Relaxed structures from a DFT study of the reaction O-H* + SiMe3(NHSiMe3) + MeNH2 → O-SiMe3* + SiMe3(NH2) + MeNH2 (first ligand exchange) on α-cristobalite SiO2(101) with 4.9 single silanols per nm²

They can include metastable forms, forms that only their symmetry keeps from distorting, and reference structures, such as a clean host or a free molecule. Many lattices were held, and may come from another functional. Learned potentials proposed many of the starting structures, and made any amorphous part.

A slab (3 C, 24 H, 64 O and 33 Si atoms), relaxed in r2SCAN+rVV10 with the first 40 atoms held:
124
Lattice="12.8567 0 0 -2.0524 12.6918 0 0 0 27.5" pbc="T T F"
H 7.08 2.814 6
H 3.353 5.987 6
H -0.375 9.16 6
H 8.755 12.333 6
H 1.73 0.184 6.474
H 10.859 3.357 6.474
H 7.132 6.53 6.474
H 3.405 9.703 6.474
O 5.86 1.102 7.332
O 2.133 4.275 7.332
O 11.262 7.448 7.332
O 7.535 10.621 7.332
Si 6.589 2.542 7.355
Si 2.862 5.715 7.355
Si -0.866 8.888 7.355
Si 8.264 12.061 7.355
Si 2.254 0.294 7.843
O 9.266 0.518 7.774
Si 11.383 3.467 7.843
O 5.539 3.691 7.774
Si 7.656 6.64 7.843
O 1.812 6.864 7.774
Si 3.929 9.813 7.843
O 10.942 10.037 7.774
O 0 2.816 7.898
O 9.129 5.989 7.898
O 5.402 9.162 7.898
O 1.675 12.335 7.898
Si 5.232 0.017 8.345
O 2.383 1.84 8.29
Si 1.505 3.19 8.345
O 11.512 5.013 8.29
Si 10.634 6.363 8.345
O 7.785 8.186 8.29
Si 6.907 9.536 8.345
O 4.058 11.358 8.29
O 7.806 2.577 8.414
O 4.078 5.75 8.414
O 0.351 8.923 8.414
O 9.48 12.096 8.414
Si 10.776 11.239 8.845
Si 9.109 1.719 8.852
O 10.409 2.678 8.866
Si 5.378 4.894 8.855
O 6.681 5.848 8.867
Si 1.647 8.064 8.851
O 2.953 9.019 8.87
O -0.771 12.188 8.869
O 5.237 0.62 9.849
O 1.55 3.846 9.815
O 10.653 7.007 9.826
O 6.952 10.161 9.829
O 1.419 7.485 10.341
O 10.537 10.661 10.331
O 8.946 1.136 10.351
O 5.187 4.332 10.36
O 0.166 2.116 11.209
Si 4.649 0.388 11.334
Si 0.898 3.559 11.255
O 9.24 5.338 11.267
Si 10.018 6.758 11.286
O 5.487 8.518 11.27
Si 6.31 9.915 11.283
O 1.825 11.656 11.379
O -0.159 4.725 11.607
O 5.306 11.137 11.609
O 3.629 1.586 11.703
O 9.003 7.956 11.653
Si 11.094 10.836 11.836
Si 9.467 1.354 11.871
Si 5.699 4.529 11.887
Si 1.946 7.631 11.864
O -0.304 10.15 11.949
O 3.426 7.01 11.999
O 10.942 0.738 12.102
O 7.168 3.894 12.085
O 9.569 2.919 12.243
O -1.585 12.393 12.237
Si 12.496 1.084 12.348
O 5.812 6.088 12.301
O 2.064 9.184 12.311
O 5.846 0.418 12.422
O 2.063 3.599 12.374
Si 8.706 4.279 12.377
O 11.205 6.76 12.386
Si 4.941 7.446 12.361
O 7.467 9.915 12.408
Si 1.202 10.55 12.374
O 8.436 0.574 12.842
Si 3.383 2.766 12.788
Si -0.363 5.858 12.751
O 0.933 6.825 12.836
Si 8.809 9.092 12.8
O 10.074 10.098 12.844
Si 5.126 12.251 12.767
O 4.668 3.742 12.857
O -0.132 1.769 13.813
O 8.839 4.907 13.867
O 5.111 8.058 13.858
O 1.266 11.192 13.872
H 4.917 8.994 13.992
H 0.778 1.753 14.144
O 2.99 2.164 14.248
O -0.708 5.143 14.172
H 9.733 5.078 14.194
O 4.957 11.477 14.168
H -0.409 4.232 14.285
O 8.69 8.459 14.282
H 7.986 7.82 14.43
H 0.847 10.687 14.575
H 3.642 1.632 14.721
H 4.52 0.035 15.274
H 5.727 1.36 15.311
C 5.385 0.445 15.808
Si 4.67 11.835 15.765
H 8.644 0.668 16.034
H 3.188 9.877 16.027
H 7.037 11.7 16.445
H 4.846 9.469 16.475
C 4.082 10.251 16.536
C 6.244 12.449 16.531
H 5.088 0.701 16.829
H 3.835 10.384 17.592
H 6.109 12.676 17.593
